CsScS2 [R-3m] by r2SCAN+rVV10 -> volumetric mass density 3.94 g/cm3, crystal binding energy relative to isolated atoms 4.80 eV/atom
Ni7Be5 [P-3m1] by r²SCAN -> volumetric mass density 6.98 g/cm3, formation energy ΔEcp relative to the most competing phases 35 meV atom⁻¹, crystal binding energy relative to isolated atoms 4.65 eV/atom, DOS at the Fermi level 0.31 per eV per atom
Zr19N20 [R3m] by r²SCAN -> volumetric mass density 6.97 g/cm3, formation energy ΔEcp relative to the most competing phases 13 meV atom⁻¹, crystal binding energy relative to isolated atoms 7.14 eV/atom, DOS at the Fermi level 0.16 per eV per atom
Y3O4F [C2/m] by r²SCAN -> volumetric mass density 5.37 g/cm3, formation energy ΔEcp relative to the most competing phases 44 meV atom⁻¹, crystal binding energy relative to isolated atoms 7.03 eV/atom
TiV2C2 [R-3m] by LDA -> volumetric mass density 5.71 g/cm3, formation energy ΔEcp relative to the most competing phases 20 meV atom⁻¹, DOS at the Fermi level 0.33 per eV per atom
Tl2Cu7Mg16Al7Se32 [Amm2] by r2SCANh -> volumetric mass density 4.18 g/cm3
monoclinic thallium monosulfide [C2/c] by r2SCAN+rVV10 -> volumetric mass density 7.21 g/cm3, formation energy ΔEcp relative to the most competing phases 11 meV atom⁻¹, crystal binding energy relative to isolated atoms 3.03 eV/atom; vs expt.: TlS (tetragonal, I4/mcm): density = 7.61 g/cm³
Ta2PtAl3 [P63/mmc] by r²SCAN -> volumetric mass density 11.47 g/cm3, formation energy ΔEcp relative to the most competing phases -63 meV atom⁻¹, crystal binding energy relative to isolated atoms 6.09 eV/atom, DOS at the Fermi level 0.28 per eV per atom
thallium metaborate [P41] by r2SCAN+rVV10 -> volumetric mass density 6.68 g/cm3, formation energy ΔEcp relative to the most competing phases -5 meV atom⁻¹, crystal binding energy relative to isolated atoms 5.57 eV/atom
Zr3C2Po [P63/mmc] by r²SCAN -> volumetric mass density 8.27 g/cm3, formation energy ΔEcp relative to the most competing phases 51 meV atom⁻¹, crystal binding energy relative to isolated atoms 6.61 eV/atom, DOS at the Fermi level 0.24 per eV per atom
Ni2Cu2Zn3Ge [Pn-3m] by HSE06 -> volumetric mass density 8.56 g/cm3, formation energy ΔEcp relative to the most competing phases 46 meV atom⁻¹
Cs3YRu4Si2P2 [P4/nmm] by r2SCAN+rVV10 -> volumetric mass density 4.15 g/cm3, formation energy ΔEcp relative to the most competing phases 0 meV atom⁻¹, crystal binding energy relative to isolated atoms 4.92 eV/atom, DOS at the Fermi level 0.37 per eV per atom